Computed values

## Ru (ruthenium) (space group Fm-3m), Ru-site Ag at the (111) ISF
r2SCAN (VASP) results
remark: this method missed its lab check; the reference site may not be converged
change in fault energy per 1% of sites, estimated for a dilute random solid solution: 27.6 mJ/m²

## Cu (copper) (space group Fm-3m), Ni_Cu at the ESF on the (111) plane
r²SCAN results
remark: this method missed its lab check
change in fault energy per 1% of sites, estimated for a dilute random solid solution: 1.9 mJ/m²

## Al (aluminum) (space group Fm-3m), Al-site Ga at the (111) ISF
r2SCAN (VASP) results
remark: this method missed its lab check
change in fault energy per 1% of sites, estimated for a dilute random solid solution: -1.5 mJ/m²